Computed values

corundum (Al2O3), Nb_{Al} defect, charge state -1, 3 unpaired electrons
functional: r²SCAN
distance from Nb to O (the 3 nearest O): 2.11 Å
stretching force constant between Nb and O (the 3 nearest O): 12.4 eV/Å²
distance from Nb to O (the 4th to 6th nearest O): 2.17 Å
stretching force constant between Nb and O (the 4th to 6th nearest O): 8.9 eV/Å²

one additional Zn atom in an sp²-bonded amorphous BN network, charge q = 0, average of all cells
functional: PBEsol on r2SCAN geometries
remark: not checked against measurements; the glass is a bond-switching model; an electronic state is unsure; may be too low, as a lower state was found
barrier to migrate 10 Å from its lowest site: 2.99 eV

gas-phase dissociative ionization e⁻ + ZnEt(SMe) → Zn(SMe)⁺ + C2H5 + 2 e⁻
functional: CCSD(T)//ωB97X-D3(BJ)
remark: not checked against measurements
thermochemical threshold energy at 0 K: 10.73 eV

Hf0.5Zr0.5O2 (polar orthorhombic, Pca2_1) co-doped with Y on 3.12% and Gd on 3.12% of cation sites, with charge-compensating vacancies on 1.56% of the O sublattice, stress-free, one SQS (Hf15Zr15YGdO63), homogeneous switching, polar layers become spacers and spacers become polar
functional: GGA-PBEsol
remark: not checked against measurements
switching barrier: 46.0 meV per formula unit
energy of the reversed state relative to the start, with the dopants left in place: 16.8 meV per formula unit
spontaneous polarization (half the charge switched along c): 48.9 μC/cm²

reactant complex of the gas-phase reaction Ru(cyclo[CHCHCHCHN])(EtCp) + Si(NH2)4 → Ru(EtCp)(NH2) + Si(NH2)3(cyclo[NCHCHCHCH]), singlet; second reactant: a molecular model of an amino group; surface modeled: silicon nitride
functional: ωB97X-D3(BJ)
Si-N distance (bond that the reaction forms): 4.19 Å
Si-N Mayer bond order (bond that the reaction forms): 0.00

low-density amorphous structure of InGaZnO4 at 5.24 grams per cubic centimetre, O atom (of a hydroxyl; neighbours Ga at 1.94 Å (which has 4 O), Zn at 2.11 Å (4 O), In at 2.24 Å (6 O); H at 0.974 Å; 0.97 Å from the defect) at interstitial H (charge +1; as a hydroxyl; nearest metals Ga at 2.3 Å, Zn at 2.6 Å, In at 2.6 Å, Zn at 3.1 Å and Zn at 3.4 Å)
functional: r²SCAN
remark: such values missed their lab check; a learned potential made the glass; the sign means little, as η is near 1
quadrupole coupling C_Q of ¹⁷O: -5.53 MHz
field-gradient asymmetry η: 0.90

the gas-phase reaction In(dmap) + H2O → In(OH) + Hdmap, dmap: 1-dimethylamino-2-propoxo
functional: ωB97M(2)//PBE0-D3(BJ)
remark: not checked against measurements
reaction enthalpy at 298 K: 37.4 kJ/mol

tetragonal rutile SnO2, H_{i} defect
functional: r2SCAN with HSE06 band edges + a hydrogenic model with r2SCAN's band mass
remark: the host's gap may be too narrow
transition level above valence band (+1/0): 2.83 eV
transition level below conduction band (+1/0): 0.02 eV

Si-terminated C54-TiSi2(111) with an adlayer of N(CH3)2, simulation cell of 1.36 nm² in the surface plane
functional: optB88-vdW//rev-vdW-DF2
remark: not checked against measurements; the surface itself rearranges; may be far too high, as forms that rebuild the surface were set aside
mean formation energy per adsorbate (6.6 per nm², against CH4(g), NH3(g) and H2(g)): 1.66 eV
mean formation energy per adsorbate (7.3 per nm², against CH4(g), NH3(g) and H2(g)): 1.85 eV
mean formation energy per adsorbate (8.1 per nm², against CH4(g), NH3(g) and H2(g)): 2.23 eV
mean formation energy per adsorbate (8.8 per nm², against CH4(g), NH3(g) and H2(g)): 2.79 eV

Al1 Ru1 (Pm-3m), one H atom captured by the Ru monovacancy, hydrogen with 1 Ru in its first coordination shell
functional: RPBE on rescaled r2SCAN geometries
remark: not checked against measurements
binding energy of interstitial H to the vacancy (positive if they attract, without zero-point energy): 0.52 eV
binding energy of interstitial H to the vacancy (positive if they attract, with zero-point energy from r2SCAN): 0.58 eV

the gas-phase oxidative addition Fe(CO)4 + H2 → FeH2(CO)4
functional: transition-state theory with Eckart tunneling on ωB97M-V//ωB97X-D3(BJ)
remark: this method missed its lab check on rates; in ωB97M-V at 300 °C it's limited by collisions, so only an upper bound; needs a change of spin, so may be far slower; overstated, as the saddle lies below the reactants; may be far slower at low pressure
log10 of the reaction probability per collision (100 °C, singlet path, high-pressure limit): 0.0
log10 of the reaction probability per collision (200 °C, singlet path, high-pressure limit): 0.0
log10 of the reaction probability per collision (300 °C, singlet path, high-pressure limit): -0.2
log10 of the reaction probability per collision (400 °C, singlet path, high-pressure limit): -0.7

atomic H adsorbed on GaN(10-10), with one NH2 on each top Ga and one H on each top N, coverage 1.01 per nm²
functional: r2SCAN+rVV10
remark: a self-trapped state could be lower; the gap nearly closes, so it's sensitive to the cell and method
net Bader charge on the adsorbate: 0.44 e
vacuum level shift on adsorption: -0.66 eV
magnitude of the adsorbate's Hirshfeld spin moment: 0.01 μB

amorphous In-Ga-Zn oxide (In:Ga:Zn = 2:1:2), O atom (bonded to 1 In and 3 Zn; 3.73 Å from the defect) at an O vacancy holding two H (charge +2; as one H on metal and a hydroxyl; the missing O was bonded to 2 In and 2 Zn; nearest metals In at 2.2 Å, In at 2.6 Å, Zn at 2.7 Å, Zn at 3.0 Å and In at 3.8 Å)
functional: r²SCAN
remark: such values missed their lab check; a learned potential made the glass; the structure isn't a minimum in HSE06; the sign means little, as η is near 1
quadrupole coupling C_Q of ¹⁷O: -1.88 MHz
field-gradient asymmetry η: 0.95

TiN(111), with a full layer of O in the places of the next N, and H on one O in three, reaction O-H* + AlMe3 → O-AlMe2* + CH4 (AlMe3 = trimethylaluminium), 0.93 nm² cell, gas at 10 Pa
functional: transition-state theory on optB88-vdW//r2SCAN+rVV10
remark: r2SCAN+rVV10 missed its lab check on sticking probabilities
log10 of the net rate per site in s⁻¹, ignoring competing reactions (150 °C): 4.5
log10 of the net rate per site in s⁻¹, ignoring competing reactions (250 °C): 4.4
log10 of the net rate per site in s⁻¹, ignoring competing reactions (350 °C): 4.4
log10 of the net rate per site in s⁻¹, ignoring competing reactions (450 °C): 4.4

OH-terminated amorphous HfO2 (6.7 OH nm⁻²), inhibitor layer of hexafluoroacetylacetone (enol) (bound by Hhfac + OH* → C5HO2F6* + H2O), lateral cell area: 1.19 nm²
functional: r2SCAN+rVV10
remark: this method missed its lab check on layers' densities and losses; one patch of a glass that a learned potential made
reaction energy per added molecule (from 0 to 0.8 per nm²): -0.91 eV
reaction energy per added molecule (from 0.8 to 1.7 per nm²): -0.94 eV
reaction energy per added molecule (from 1.7 to 2.5 per nm²): -0.77 eV
reaction energy per added molecule (from 2.5 to 3.3 per nm²): 0.26 eV

amorphous In-Ga-Zn-O (In:Ga:Zn = 2:3:1), O atom (bonded to 1 In and 2 Ga; 2.83 Å from the defect) at an O vacancy holding one H (charge +1; as H on metal; the missing O was bonded to 1 In and 2 Ga; nearest metals Ga at 1.7 Å, In at 2.0 Å, Ga at 2.8 Å, Ga at 2.9 Å and Ga at 3.3 Å)
functional: r²SCAN
remark: such values missed their lab check; a learned potential made the glass
quadrupole coupling C_Q of ¹⁷O: -6.29 MHz
field-gradient asymmetry η: 0.83